Computed values

| formula | symmetry | case | functional | cell volume per atom [A^3/atom] |
|---|---|---|---|---|
| ScNbS<sub>4</sub> | I-4m2, tetragonal | under 3 GPa pressure | PBE | 20.8 |